Computed values

Ga3Al3N5P [Pmm2] (-1% uniaxial strain along [010]) was studied in DFT-PBEsol, where its reflectivity at 589 nm equals 18.56 %, its 589 nm refractive index equals 2.509, its optical extinction coefficient at a wavelength of 589 nm equals 0.102, its 193 nm refractive index equals 2.478 and its optical extinction coefficient at a wavelength of 193 nm equals 1.933.
Within DFT-PBEsol, AgNiS$_{2}$ [P6$_{3}$/mmc, #194] ((0001) plane strained biaxially by +2.25%, remaining dimensions unchanged) is found to have a reflectivity at 589 nm of 51.23 %, a 589 nm refractive index of 2.700, an optical extinction coefficient at a wavelength of 589 nm of 2.908, a 193 nm refractive index of 1.619 and an optical extinction coefficient at a wavelength of 193 nm of 0.950.
ordered Mg$_{0.75}$Cd$_{0.25}$IrRhAl [P$\bar{4}$3m, #215] was studied in DFT-HSE06 (remark: doubtful: it includes the strain energy of another functional's geometry), where its formation energy per atom equals -0.87 eV per atom.
Within DFT-PBEsol, LuRu [Pm$\bar{3}$m, #221] (in the ScRu lattice) is found to have an incompressibility of 223 GPa.
BiIn$_{4}$Sb$_{3}$Sn$_{4}$ [Cm, #8] was studied in DFT-HSE06 (remark: doubtful: it includes the strain energy of another functional's geometry), where its total energy with respect to the P3m1-ordered phase equals -0.029 meV/atom.
ordered GeS$_{0.5}$Se$_{0.5}$ [Pmn2$_{1}$, #31] was studied in r2SCAN+rVV10, where its distance from S to its farthest first-shell neighbor equals 2.450 Å.
Within DFT-PBEsol, Bi$_{2}$Hf$_{6}$Sn [P$\bar{6}$2m, #189] (P$\bar{6}$2m-ordered, unlike-pair fraction 42%) is found to have a DOS within ~0.4 eV of E$_{F}$ of 0.688 states/eV per atom.
HfO$_{6}$TiZr [I4mm, #107] was studied in MACE-MPA-0 (machine-learned potential), where its atomic volume equals 10.6 A^3/atom.